Simulation summary

Formula & Space group & System & Theory & Density of states N(E) averaged over approximately E$_F$ ± 0.2 eV [states/eV per atom] \\
\hline
Y3CuZn2 & P4/mmm & - & r2SCAN+SOC & 0.757 \\
Ba$_2$CuNiGe$_6$ & Amm2 & at 8 GPa & r²SCAN & 0.297 \\